[PBEsol] orthorhombic Ge2N2O(110) slab (Cmc2_1), 14.8 Å film: electron affinity (EA) = 4.6 eV
[r2SCAN] monoclinic Mo2Te3S (Cm), freestanding sheet, 2 layers (remark: doubtful): electron affinity (EA) = 4.6 eV
[PBE] rhombohedral GaInAsSb(11-20) slab (R3m), 6.5 Å film: electron affinity (EA) = 4.4 eV
[BLYP] orthorhombic HfZrO4(100) slab (Pmmn), 7.1 Å film: electron affinity (EA) = 1.9 eV
[HSE06@PBE] RbLiO (P63/mmc), (11-20) surface, 3.4 Å film: electron affinity (EA) = 0.9 eV
[PBEsol+D3(BJ)] CaBiS2F (P4/nmm), sheet, 2 layers: electron affinity (EA) = 4.5 eV
[PBE] CsBrF6 (R-3), (11-20) surface, 8.0 Å film: electron affinity (EA) = 4.4 eV
[PBE] wurtzite AlN(10-10) slab (P6_3mc), 10.8 Å film: electron affinity (EA) = 3.0 eV; vs measured: AlN (wurtzite, P63mc): electron affinity = 1.9 eV (298 K)
[PBE] PbSnTe2 (R-3m), (11-20) surface, 8.9 Å film: electron affinity (EA) = 3.9 eV
[HSE06@PBE] rutile SnO2(100) slab, 4.8 Å film: electron affinity (EA) = 6.1 eV; vs measured: SnO2 (P42/mnm): electron affinity = 4.8 eV
[PBEsol] TiZr2S6, freestanding sheet: electron affinity (EA) = 5.6 eV
[PBE0@PBE] SiO2, (0001) slab, about 9 Å thick: electron affinity (EA) = 3.9 eV
[PBE] trigonal HfSSe (P-3m1), freestanding sheet, 1 layer (remark: doubtful): electron affinity (EA) = 5.1 eV
[r2SCAN] baddeleyite-type TiO2 (P21/c), (100) surface, 14.1 Å film: electron affinity (EA) = 5.2 eV; vs measured: TiO2 (phase not stated): electron affinity = 3.9 eV
[PBEsol] orthorhombic SnSi3(100) slab (Pmma), 5.9 Å film, hydrogen-capped: electron affinity (EA) = 3.6 eV
[PBE] Zn5S4Se (Cm), (010) surface, 5.7 Å film: electron affinity (EA) = 3.6 eV